Calculated properties

## Sr2MgCu4Si3 (strontium magnesium copper silicide) (space group P-4m2, tetragonal)
DFT (r2SCAN) results
Mg quadrupolar coupling magnitude: 6.58 MHz
highest zero-field quadrupole resonance frequency of the Mg nuclei: 1.97 MHz

## Ca4AsS2Br (space group I4/mmm, tetragonal)
r2SCAN+rVV10 shifted to the HSE06 gap results
computed E_onset − Eg: 0.11 eV
direct-transition absorption onset at α = 10 × 10⁴ cm⁻¹: 2.87 eV
absorption coefficient at 589 nm from direct transitions: 0.00 per μm
theoretical maximum power conversion efficiency of a 0.5 μm thick solar cell from direct absorption: 16.4 %

## Cr(BF4)2 (space group C2/m, monoclinic)
r2SCAN + spin-orbit coupling results
orbital moment μL of Cr for b-axis magnetisation: -0.036 μB
orbital moment μL of Cr with magnetisation parallel to [2 0 −3]: -0.025 μB

## intermetallic Ba2YPd4Sn3 (space group P-4m2, tetragonal)
DFT (r2SCAN) results
⟨q_Bader⟩(Ba): 1.24 e
⟨q_Bader⟩(Y): 1.58 e
⟨q_Bader⟩(Pd): -0.97 e
⟨q_Bader⟩(Sn): -0.06 e